At the DFT (r2SCAN) level, Rb3AgO3 (space group P-1) shows an electron effective mass of 14.00 m_e.

At the DFT (r2SCAN) level, orthorhombic silver zinc fluoride AgZnF3 (space group Cmcm) shows an electron effective mass of 0.49 m_e.

According to DFT (r2SCAN), BiF3 (space group Pnma) has an electron effective mass of 3.00 m_e.

At the r2SCAN+rVV10 level, tetragonal cadmium zinc tin arsenide CdZnSn2As4 (space group I-4) shows an electron effective mass of 0.02 m_e.